## OH adsorbed on dried amorphous SiO2, with strained, exposed Si and 1.4 free OH per nm², coverage 0.69 per nm², intact
r2SCAN+rVV10 results
remark: one small patch, and a learned potential made the glass; the surface is metastable, as it has a lower form
shortest bond from adsorbate O to surface Si: 1.63 Å
largest change in O-H bond length on adsorption: -0.015 Å

## EtOH adsorbed on bare CoSi2(111), ending in a Si-Co-Si trilayer, undissociated, 0.91 molecules/nm²
r2SCAN+rVV10 results
shortest bond from adsorbate O to surface Si: 1.88 Å
largest change in C-O bond length on adsorption: 0.054 Å
largest change in O-H bond length on adsorption: 0.013 Å

## COOH on the Si-terminated (10$\bar{1}$2) surface of TaSi$_2$
rev-vdW-DF2 results
shortest bond from adsorbate O to surface Si: 1.75 Å
shortest bond from adsorbate C to surface Ta: 2.23 Å
longest O-C bond length within the adsorbate: 1.33 Å
O-H bond length within the adsorbate: 0.98 Å

## Si-terminated PtSi(011) slab (axes b < a < c) carrying adsorbed OH
rev-vdW-DF2 results
shortest bond from adsorbate O to surface Si: 1.65 Å
O-H bond length within the adsorbate: 0.97 Å

## SiO on the Si-terminated (10$\bar{1}$2) surface of NbSi$_2$
rev-vdW-DF2 results
shortest bond from adsorbate O to surface Si: 1.74 Å
shortest bond from adsorbate O to surface Nb: 2.23 Å
shortest bond from adsorbate Si to surface Si: 2.58 Å
shortest bond from adsorbate Si to surface Nb: 2.76 Å
O-Si bond length within the adsorbate: 1.78 Å

## CH3O adsorbed on Si-terminated Mo3Si(110)
rev-vdW-DF2 results
shortest bond from adsorbate O to surface Si: 1.68 Å
C-H bond length within the adsorbate: 1.10 Å
C-O bond length within the adsorbate: 1.42 Å

## O$_2$ on Si/Ti-terminated Ti$_5$Si$_3$(0001)
rev-vdW-DF2 results
remark: the program warned about an electronic state; some starts fell apart, so it may be short-lived
shortest bond from adsorbate O to surface Si: 1.76 Å
shortest bond from adsorbate O to surface Ti: 1.84 Å
O-O bond length within the adsorbate: 1.45 Å

## O$_2$ on clean β-Si$_3$N$_4$(0001), undissociated, 0.67 molecules/nm²
r2SCAN+rVV10 results
remark: the surface is metastable, as it has a lower form; at best metastable, as a reacted form is lower in r2SCAN+rVV10
shortest bond from adsorbate O to surface Si: 1.69 Å
shortest bond from adsorbate O to surface N: 1.39 Å
largest change in O-O bond length on adsorption: 0.286 Å

## dmap adsorbed on Ni/Si-terminated NiSi(111), dmap: 1-dimethylamino-2-propoxide
rev-vdW-DF2 results
shortest bond from adsorbate O to surface Si: 1.67 Å
shortest bond from adsorbate N to surface Si: 2.23 Å
C-C bond length within the adsorbate: 1.53 Å
C-O bond length within the adsorbate: 1.42 Å
longest C-N bond length within the adsorbate: 1.50 Å

## atomic O adsorbed on bare Si0.5Ge0.5(100), with buckled dimers (p(2×2)), θ = 0.82 nm⁻²
r2SCAN+rVV10 results
remark: one random arrangement of the alloy; a bond of the surface opens
shortest bond from adsorbate O to surface Si: 1.62 Å

## acac adsorbed on Si-terminated NiSi2(111), acac: acetylacetonate
rev-vdW-DF2 results
shortest bond from adsorbate O to surface Si: 1.75 Å
longest C-C bond length within the adsorbate: 1.49 Å
C-O bond length within the adsorbate: 1.31 Å

## Si-terminated IrSi(011) slab (axes b < a < c) carrying adsorbed H$_2$O
rev-vdW-DF2 results
shortest bond from adsorbate O to surface Si: 1.98 Å
O-H bond length within the adsorbate: 0.99 Å

## hexafluoroacetylacetone (enol) adsorbed on amorphous Si2N2O with 1.7 NH2, 3.4 OH and 3.4 NH per nm², undissociated, 0.85 molecules/nm²
r2SCAN+rVV10 results
remark: one small patch, and a learned potential made the glass; the surface is metastable, as it has a lower form; at best metastable, as a reacted form is lower in r2SCAN+rVV10
shortest bond from adsorbate O to surface Si: 1.81 Å
shortest bond from adsorbate C to surface N: 1.52 Å
shortest hydrogen bond (O-H···O, from the adsorbate's H to the acceptor): 1.75 Å
largest change in C-C bond length on adsorption: 0.119 Å
largest change in C-O bond length on adsorption: 0.084 Å
largest change in O-H bond length on adsorption: -0.027 Å

## O2 adsorbed on Si-terminated ZrSi2(021) (axes c < a < b)
rev-vdW-DF2 results
remark: some starts fell apart, so it may be short-lived
shortest bond from adsorbate O to surface Si: 1.70 Å
shortest bond from adsorbate O to surface Zr: 2.03 Å
O-O bond length within the adsorbate: 1.46 Å

## PO adsorbed on Si-terminated MnP-type RhSi(011) (axes b < a < c)
rev-vdW-DF2 results
shortest bond from adsorbate O to surface Si: 1.73 Å
shortest bond from adsorbate P to surface Rh: 2.32 Å
shortest bond from adsorbate P to surface Si: 2.68 Å
O-P bond length within the adsorbate: 1.67 Å

## O2 adsorbed on Si-terminated tetragonal MoSi2(112) precovered with 12.1 O per nm², 1.24 nm² cell
rev-vdW-DF2 results
remark: the surface itself rearranges; it may split as it lands; the layer has a lower arrangement that the search missed; may include a further rebuilding of the surface
shortest bond from adsorbate O to surface Si: 1.70 Å
O-O bond length within the adsorbate: 1.50 Å

## OH on 4H-polytype SiC(0001) whose top Si atoms each carry one H, undissociated, 1.02 molecules/nm²
r2SCAN+rVV10 results
remark: a self-trapped state could be lower; the gap nearly closes, so it's sensitive to the cell and method; at best metastable, as a reacted form is lower in r2SCAN+rVV10
shortest bond from adsorbate O to surface Si: 1.88 Å
largest change in O-H bond length on adsorption: -0.009 Å

## SiClOC(CH$_3$)(CHC(CH$_3$)(O)) adsorbed on Co/Si-terminated CoSi(100)
rev-vdW-DF2 results
shortest bond from adsorbate O to surface Si: 1.79 Å
shortest bond from adsorbate C to surface Co: 2.05 Å
shortest bond from adsorbate Si to surface Co: 2.21 Å
shortest bond from adsorbate Si to surface Si: 2.36 Å
shortest bond from adsorbate Cl to surface Co: 2.49 Å
longest C-C bond length within the adsorbate: 1.51 Å

## atomic O adsorbed on Si-terminated C54-TiSi2(111)
rev-vdW-DF2 results
shortest bond from adsorbate O to surface Si: 1.64 Å
shortest bond from adsorbate O to surface Ti: 1.92 Å

## H$_2$O adsorbed on the clean, buckled-dimer Si(100)-p(2×2) surface, undissociated, 0.85 molecules/nm²
r2SCAN+rVV10 results
shortest bond from adsorbate O to surface Si: 1.96 Å
largest change in O-H bond length on adsorption: 0.023 Å